DFT results

Formula  Space group  Case  Method  Remark  Surface energy [J/m2]
tetragonal RhCu₂In(100) surface  I4̄m2  3.9 Å film  hybrid DFT (HSE06)  doubtful: it includes the strain energy of another functional's geometry  1.36
monoclinic CaLa₂Ni₄Ga₂(010) surface  C2/m  6.2 Å film  hybrid DFT (HSE06)  doubtful: it includes the strain energy of another functional's geometry  1.19
inverse trirutile Cr2WO6  P42/mnm  (100) surface, 6.8 Å film  MACE-MPA-0 (machine-learned potential)  not the ground state  1.35
monoclinic Pd₄AuSn(110) surface  C2/m  14.2 Å film  DFT-PBEsol  -  1.67
tetragonal Ti₅Sb₃(101) surface  I4/mcm  9.6 Å film  DFT (LDA)  doubtful: it includes the strain energy of another functional's geometry  1.23
orthorhombic ordered GaP₀.₆Sb₀.₄(010) surface  Imm2  10.1 Å film  PET-OMat-S (machine-learned potential)  -  0.44
tetragonal ScRuPtSn(100) surface  I4̄m2  4.3 Å film  PET-OMat-S (machine-learned potential)  -  1.30
Sr2AgGa  Amm2  (010) surface, 6.8 Å film  DFT-PBEsol  -  0.65